DFT results

The band of the antisymmetric C-H stretch of CH3 bonded to Si (4 modes per cell) at the reacting site after the step O-H* + SiMe3(NMe2) → O-SiMe2(NMe2)* + CH4 on amorphous SiO2 surface with 4.1 OH groups per nm² (1.5 nm² cell) was studied in r2SCAN+rVV10 (remark: one small patch, and a learned potential made the glass; the product may have lower forms), where its average length of the stretching bonds equals 1.094 Å.
The band of the Si-N stretch of NH bonded to Hf and Si (one mode per cell) at the reacting site after the step N-H* + HfCl4 → N-HfCl3* + HCl on (2×1)-reconstructed Si(100) surface with each dimer capped by one NH2 and one H and all NH2 on the same side of the row (1.2 nm² cell) was studied in rev-vdW-DF2 (remark: the product may have lower forms), where its average length of the stretching bonds equals 1.747 Å.
Within PBEsol, the band of the N-H stretch of weakly hydrogen-bonded NH bonded to two Si (one mode per cell) at the reacting site before the step N-H* + SiH3(NiPr2) → N-SiH3* + HNiPr2 on β-Si3N4(0001) with 6.0 NH2/nm² and 6.0 NH/nm² (1.5 nm² cell) is found to have an average length of the stretching bonds of 1.040 Å.
The band of the C-H stretch of CH3 bonded to N (the highest in wavenumber of 3 such; one mode per cell) at the reacting site after the step SiMe3(NMe2) → SiMe3* + NMe2* on clean (-111) surface of HfO2 in the monoclinic phase (1.3 nm² cell) was studied in r2SCAN+rVV10 (remark: the product may have lower forms), where its average length of the stretching bonds equals 1.086 Å and its Cartesian interatomic force constant along the bond equals 31.3 eV/Å².